Simulation summary

compound & case & functional & remark & result \\
\hline
an isolated pair of neutral P and Os atoms & lowest electronic state found, relative to the separate atoms & scalar-relativistic MP2 & not checked against measurements; lacks spin-orbit coupling, which matters here & interaction potential at an internuclear distance of 0.9 Å 195.0 eV; interaction potential at an internuclear distance of 1 Å 119.9 eV; interaction potential at an internuclear distance of 1.1 Å 73.02 eV; interaction potential at an internuclear distance of 1.2 Å 44.27 eV; interaction potential at an internuclear distance of 1.3 Å 26.22 eV; interaction potential at an internuclear distance of 1.4 Å 14.04 eV \\
pair of neutral Ca and V atoms in vacuum & lowest electronic state found, relative to the separated-atom limit & scalar-relativistic r2SCAN & not checked against measurements; r2SCAN's free V atom has a configuration that isn't the lowest in CCSD(T) & interaction potential at an internuclear distance of 1.4 Å 13.02 eV; interaction potential at an internuclear distance of 1.5 Å 8.124 eV; interaction potential at an internuclear distance of 1.6 Å 4.943 eV; interaction potential at an internuclear distance of 1.8 Å 1.661 eV; interaction potential at an internuclear distance of 2 Å 0.251 eV; interaction potential at an internuclear distance of 2.2 Å -0.417 eV \\